SrIr2BeB [Fdd2], neutral Be vacancy / r²SCAN / total magnetic moment difference (cell with one vacancy minus perfect cell): 0.00 Bohr magnetons
Mg<sub>10</sub>Zn<sub>10</sub>Ge<sub>2</sub>Si<sub>18</sub>AsN<sub>39</sub> [P1], neutral Zn monovacancy (VZn) / r²SCAN / total magnetic moment difference (cell with one vacancy minus perfect cell): 0.00 Bohr magnetons